Computed values

| Compound | Space group | Case | Functional | Remark | VBM depth below vacuum [eV] |
|---|---|---|---|---|---|
| In$_{2}$GaSb$_{3}$(010) slab | Imm2 | 6.8 Å film | DFT (r2SCAN) | - | 4.7 |
| Cu2CdGeSeTe3 | Cm | (010) surface, 12.8 Å film | hybrid DFT (HSE06) | - | 5.5 |
| ordered LaAs$_{0.5}$Sb$_{0.5}$(11$\bar{2}$0) slab | P6$_{3}$/mmc | 4.4 Å film | hybrid DFT (HSE06) | - | 4.0 |
| SrOs2O6 | P-31m | (10-11) surface, 3.4 Å film | DFT-PBEsol | - | 4.3 |
| BaAgInP$_{2}$(100) slab | C2/m | 12.9 Å film | DFT (r2SCAN) | - | 3.6 |
| SbSeCl | P3m1 | 2D sheet, 1 layer | rVV10 | doubtful | 6.0 |
| 2H-copper aluminum dioxide(10$\bar{1}$0) slab | - | 12.3 Å film | DFT (LDA) | - | 5.2 |
| ordered GaTe$_{0.5}$Se$_{0.5}$ | - | neutral selenium monovacancy (VSe) in a sheet, 32-atom cell | r2SCAN+D3(BJ) | - | 5.4 |
| BaBiS$_{2}$F(100) slab | P4/nmm | 8.4 Å film | DFT (r2SCAN) | - | 5.2 |
| ordered Cd$_{0.5}$Zn$_{0.5}$O(010) slab | Pna2$_{1}$ | 10.3 Å film | hybrid DFT (HSE06) | - | 6.6 |
| potassium hexafluorophosphate (KPF$_{6}$) | R$\bar{3}$ | (11$\bar{2}$0) surface, 3.7 Å film | DFT-PBEsol | - | 8.9 |
| cobaltous chromate (CoCrO$_{4}$) | Cmcm | (110) surface, 13.4 Å film | hybrid DFT (HSE06) | - | 6.3 |